Calculated properties

Ti6BSi2 (P-62m, No. 189) / PBE / ΔH_f -0.7 eV/atom